## Si (silicon), Ga_Si-Cᵢ associate, charge 0, spin 1/2, about C2v symmetry, nucleus: Si with 4 Si at 2.34 to 2.36 Å, 5.25 Å from the atom with the most spin, mean of 4 alike
r²SCAN on HSE06 geometries results
net spin within the atom's Voronoi cell: 0.013 electrons

## K interstitial in hydrogenated amorphous silicon nitride (a-SiN:H, 20 at.% H), E_F at midgap
r²SCAN+rVV10 on r²SCAN geometries results
remark: not checked against measurements; the glass is a bond-switching model; the guest binds to a flaw of the glass in some cells
q of the most stable charge state: 1 e

## exchange reaction VCl₄(g) + Al(CH₃)₃(g) → V(CH₃)Cl₃(g) + Al(CH₃)₂Cl(g)
transition-state theory with Eckart tunneling on PBE0-D3(BJ)//ωB97X-D3(BJ) results
remark: not checked against measurements; part of the path wasn't followed, so the barrier may be higher; overstated, as the saddle lies below the reactants
base-10 logarithm of the limiting high-pressure rate constant k_∞ in cm³ molecule⁻¹ s⁻¹ at 100 °C: -12.9
base-10 logarithm of the limiting high-pressure rate constant k_∞ in cm³ molecule⁻¹ s⁻¹ at 200 °C: -13.3
base-10 logarithm of the limiting high-pressure rate constant k_∞ in cm³ molecule⁻¹ s⁻¹ at 300 °C: -13.5
base-10 logarithm of the limiting high-pressure rate constant k_∞ in cm³ molecule⁻¹ s⁻¹ at 400 °C: -13.7

## short-circuited Ru(0001)/Hf₀.₅Zr₀.₅O₂(111)/Ru(0001) capacitor with a polar Pca2_1 film, 6 cation planes thick, ordered alloy, hcp Ru strained to fit the film, abrupt single-domain model, polarization counted from cubic fluorite, polarized from bottom to top, with one O vacancy just under cation plane 3 from the bottom (by its place in the cubic fluorite), on a site that is fourfold in the bulk, one per 45 Å², neutral cell, planes counted from the interface that the polarization points away from
r²SCAN+rVV10 results
remark: not checked against measurements
DOS at the Fermi level in cation layer 1: 0.093 per eV per cation
DOS at the Fermi level in cation layer 2: 0.11 per eV per cation
DOS at the Fermi level in cation layer 3: 0.17 per eV per cation
DOS at the Fermi level in cation layer 4: 0.0038 per eV per cation
DOS at the Fermi level in cation layer 5: 0.0066 per eV per cation
DOS at the Fermi level in cation layer 6: 0.13 per eV per cation

## single molybdenum atom on free-standing graphene with a C monovacancy under a 6% biaxial tensile strain
RPBE on r²SCAN+rVV10 geometries results
remark: not checked against measurements; leaving the opening costs more
cross-layer diffusion barrier starting at the landing site: 2.00 eV

## Si₃N₄/Al₀.₂₅Ga₀.₇₅N stack with interfaces on the polar Al₀.₂₅Ga₀.₇₅N faces, Si atom (bonded to 4 N at 1.64 to 1.82 Å; 2.0 Å from the defect's centre; 3.0 Å into the amorphous Si3N4 from the interface at the N face (000-1) of Al0.25Ga0.75N) at an N vacancy (charge -1; 2.3 Å into the amorphous Si3N4 from the interface at the N face (000-1) of Al0.25Ga0.75N) in a stack
HSE06 hybrid DFT results
remark: one small model of the interface; includes a wider rearrangement of the stack; a bond of the stack has broken
IAO atomic charge of silicon in the electronic ground state: 1.45 e

## Al(111) with 3.6 H per nm² on its terrace, etch step *AlH + *H → AlH2(g) (the Al is an adatom, and takes H from the terrace), 1.10 nm² cell
rev-vdW-DF2//r²SCAN+rVV10 results
remark: not checked against measurements; the open-shell product is less sure
reaction energy with the separated products as the final state: 1.72 eV
E_des of the gaseous product: 2.32 eV

## h-BN [P63/mmc], interstitial As
DD-RSH-CAM results
distance between As and its nearest neighbor N in the +3 charge state: 1.95 Å
distance between As and its nearest neighbor N in the +2 charge state: 2.01 Å
distance between As and its nearest neighbor N in the +1 charge state: 2.23 Å
distance between As and its nearest neighbor N in the 0 charge state: 2.02 Å
distance between As and its nearest neighbor N in the -1 charge state: 2.00 Å
distance between As and its nearest neighbor B in the -2 charge state: 2.06 Å